DFT results

We ran DFT-PBEsol on rhombohedral Al3InO6 (R3, #146) ((0001)-plane biaxial strain: +2%) and found that its cell volume per atom is 9.7 Å^3/atom. We ran PET-OMat-S (machine-learned potential) on trigonal MoNbTaP3 (P3m1, #156) and found that its lowest optical phonon frequency at Γ (imaginary shown as negative) is 136.4 1/cm. When hexagonal Ir4SiGe (P-6m2, #187) is calculated with DFT-PBE, the DOS within ~0.2 eV of E_F is 0.487 states/eV per atom. We ran PET-OMat-S (machine-learned potential) on orthorhombic W3Ta2CN4 (Amm2, #38) and found that its lowest optical phonon frequency at Γ (imaginary shown as negative) is 77.11 1/cm. When an atomically thin sheet of MoO3 (under an in-plane biaxial strain of -1.6%) is calculated with hybrid DFT (HSE06), the calculated energy gap is 2.82 eV. We ran DFT (r2SCAN) on trigonal SiO2 (P3_121, #152) (at 9 GPa) (remark: doubtful: it includes the strain energy of another functional's geometry) and found that its enthalpy relative to the rutile phase is 78.42 meV/atom. When monoclinic SnSi5Ge6 (C2, #5) is calculated with DFT-PBEsol, the lowest optical phonon frequency at Γ (imaginary shown as negative) is 71.78 1/cm. When monoclinic WNbS4 (P2_1/c, #14) (at 5 GPa) is calculated with PET-OMat-S (machine-learned potential), the cell volume per atom is 17.6 Å^3/atom. When PbZnS2 (P-6m2) is calculated with rev-vdW-DF2, the cell volume per atom is 27.6 Å^3/atom. When rhombohedral BiSb3Se3Te3 (R3m, #160) is calculated with rVV10 (remark: doubtful: it includes the strain energy of another functional's geometry), the E_form is -0.18 eV per atom. We ran DFT (LDA) on hexagonal YDy (P-6m2, #187) and found that its E_form is 0.00 eV per atom. When monoclinic Sn3Ge2SiN8 (Pm, #6) is calculated with DFT-PBE (remark: doubtful), the harmonic average of the effective mass of holes over crystal directions is 1.662 m₀.